Computed values

Task: estimate the DFT (r2SCAN) result for trigonal N<sub>8</sub>Nb<sub>5</sub>Ta<sub>3</sub> (P3m1, no. 156) (-1.5% biaxial strain in the (0001) plane).
Answer: ε<sub>zz</sub> (z normal to the (0001) plane) 0.543 %

Q: What does DFT (PBE) give for rhombohedral Te<sub>3</sub>V<sub>2</sub> (R-3, no. 148) (+2% biaxial strain in the (0001) plane)?
A: The ε<sub>zz</sub> (z normal to the (0001) plane) is -1.928 %.

Q: What does DFT (PBE) give for HfZrN2 (P-6m2) (+1.6% biaxial strain in the (0001) plane)?
A: The ε<sub>zz</sub> (z normal to the (0001) plane) is -0.652 %.

Task: estimate the PBE+D3(BJ) result for MoSSe (P-6m2) (+3% biaxial strain in the (0001) plane).
Answer: ε<sub>zz</sub> (z normal to the (0001) plane) -1.053 %

Q: What does DFT (PBE) give for hexagonal Hg<sub>2</sub>La (P6/mmm, no. 191) (-2% biaxial strain in the (0001) plane)?
A: The ε<sub>zz</sub> (z normal to the (0001) plane) is 2.569 %.

Q: What does rev-vdW-DF2 give for trigonal ClNPbZn (P3m1, no. 156) (+1.5% biaxial strain in the (0001) plane)?
A: The ε<sub>zz</sub> (z normal to the (0001) plane) is -0.656 %.

Task: estimate the DFT (PBE) result for trigonal S<sub>7</sub>SeZn<sub>8</sub> (P3m1, no. 156) (-0.75% biaxial strain in the (0001) plane).
Answer: ε<sub>zz</sub> (z normal to the (0001) plane) 0.453 %

Task: estimate the DFT (PBE) result for rhombohedral Mn<sub>3</sub>NSn (R-3m, no. 166) (+1.5% biaxial strain in the (0001) plane).
Answer: ε<sub>zz</sub> (z normal to the (0001) plane) -0.799 %

Q: What does DFT (r2SCAN) give for rhombohedral As<sub>4</sub>Ga<sub>5</sub>P (R3m, no. 160) (+1% biaxial strain in the (0001) plane)?
A: The ε<sub>zz</sub> (z normal to the (0001) plane) is -0.431 %.

Task: estimate the PBE+D3(BJ) result for 3R-WS2 (R3m) (-0.75% biaxial strain in the (0001) plane).
Answer: ε<sub>zz</sub> (z normal to the (0001) plane) 0.382 %

Task: estimate the DFT (PBEsol) result for trigonal HgS<sub>2</sub>Te<sub>2</sub>Zn<sub>3</sub> (P3m1, no. 156) (-1% biaxial strain in the (0001) plane).
Answer: ε<sub>zz</sub> (z normal to the (0001) plane) 0.642 %

Task: estimate the DFT (PBEsol) result for 4H-BaMn<sub>2</sub>O<sub>6</sub>Sr (+1% biaxial strain in the (0001) plane) (remark: not the ground state).
Answer: ε<sub>zz</sub> (z normal to the (0001) plane) -0.505 %

Task: estimate the DFT (LDA) result for Pd3Sn (P-6m2) (+1.2% biaxial strain in the (0001) plane).
Answer: ε<sub>zz</sub> (z normal to the (0001) plane) -1.284 %

Task: estimate the DFT (PBEsol) result for TiMoN2 (P-6m2) (+2% biaxial strain in the (0001) plane).
Answer: ε<sub>zz</sub> (z normal to the (0001) plane) -0.723 %

Q: What does DFT (PBEsol) give for trigonal Al<sub>3</sub>AsInN<sub>3</sub> (P3m1, no. 156) (+2% biaxial strain in the (0001) plane)?
A: The ε<sub>zz</sub> (z normal to the (0001) plane) is -1.487 %.

Task: estimate the PBE+D3(BJ) result for Al2NP (R3m) (-2% biaxial strain in the (0001) plane).
Answer: ε<sub>zz</sub> (z normal to the (0001) plane) 1.041 %

Q: What does DFT (PBEsol) give for C14 TiZn<sub>2</sub> (+1.5% biaxial strain in the (0001) plane)?
A: The ε<sub>zz</sub> (z normal to the (0001) plane) is -0.945 %.

Q: What does DFT (PBE) give for rhombohedral Au<sub>3</sub>Fe<sub>3</sub>O<sub>8</sub> (R32, no. 155) (-1% biaxial strain in the (0001) plane)?
A: The ε<sub>zz</sub> (z normal to the (0001) plane) is 1.320 %.

Q: What does DFT (PBEsol) give for trigonal C<sub>8</sub>NbSi<sub>7</sub> (P3m1, no. 156) (-1.5% biaxial strain in the (0001) plane)?
A: The ε<sub>zz</sub> (z normal to the (0001) plane) is 0.421 %.

Q: What does DFT (PBE) give for Hf2TiN3 (P-3m1) (+3% biaxial strain in the (0001) plane)?
A: The ε<sub>zz</sub> (z normal to the (0001) plane) is -2.167 %.

Task: estimate the rev-vdW-DF2 result for trigonal MoS<sub>4</sub>Te<sub>4</sub>W<sub>3</sub> (P3m1, no. 156) (+2% biaxial strain in the (0001) plane).
Answer: ε<sub>zz</sub> (z normal to the (0001) plane) -1.073 %

Q: What does rev-vdW-DF2 give for WMoSeTe3 (P3m1) (-3% biaxial strain in the (0001) plane)?
A: The ε<sub>zz</sub> (z normal to the (0001) plane) is 1.532 %.

Q: What does DFT (PBE) give for Zr3Te2S (R32) (-0.8% biaxial strain in the (0001) plane)?
A: The ε<sub>zz</sub> (z normal to the (0001) plane) is 0.648 %.

Task: estimate the PBE+D3(BJ) result for trigonal Se<sub>8</sub>SnTi<sub>2</sub>V (P-3m1, no. 164) (-2.4% biaxial strain in the (0001) plane).
Answer: ε<sub>zz</sub> (z normal to the (0001) plane) 1.658 %

Task: estimate the rev-vdW-DF2 result for trigonal AsGe<sub>2</sub>SbTe<sub>5</sub> (P3m1, no. 156) (+1.6% biaxial strain in the (0001) plane).
Answer: ε<sub>zz</sub> (z normal to the (0001) plane) -1.636 %

Q: What does DFT (PBEsol) give for La2Ni7 (R-3m) (+2% biaxial strain in the (0001) plane)?
A: The ε<sub>zz</sub> (z normal to the (0001) plane) is -1.699 %.

Task: estimate the DFT (PBEsol) result for trigonal C<sub>2</sub>SiTa (P3m1, no. 156) (-1.5% biaxial strain in the (0001) plane).
Answer: ε<sub>zz</sub> (z normal to the (0001) plane) 0.969 %

Q: What does DFT (PBE) give for rhombohedral AlBSb<sub>2</sub> (R3m, no. 160) (-0.5% biaxial strain in the (0001) plane)?
A: The ε<sub>zz</sub> (z normal to the (0001) plane) is 0.198 %.

Q: What does DFT (PBE) give for hexagonal AlC<sub>2</sub>CdZr<sub>4</sub> (P-6m2, no. 187) (+0.75% biaxial strain in the (0001) plane)?
A: The ε<sub>zz</sub> (z normal to the (0001) plane) is -0.400 %.

Q: What does DFT (PBE) give for trigonal Al<sub>2</sub>F<sub>9</sub>Fe (P-3m1, no. 164) (-2% biaxial strain in the (0001) plane)?
A: The ε<sub>zz</sub> (z normal to the (0001) plane) is 2.144 %.

Q: What does rev-vdW-DF2 give for rhombohedral Bi<sub>2</sub>GeSnTe<sub>5</sub> (R3m, no. 160) (-2.4% biaxial strain in the (0001) plane)?
A: The ε<sub>zz</sub> (z normal to the (0001) plane) is 2.290 %.

Q: What does DFT (PBEsol) give for trigonal Cd<sub>2</sub>MgS<sub>3</sub> (P3m1, no. 156) (+1.2% biaxial strain in the (0001) plane)?
A: The ε<sub>zz</sub> (z normal to the (0001) plane) is -1.076 %.